DFT results

AlPS4 (C2/m) by r2SCAN+rVV10 => heat of formation -0.68 eV/atom
Ca0.5Sc0.5Cu2Si2 (I4/mmm), random mixed crystal by DFT-r2SCAN => heat of formation -0.47 eV/atom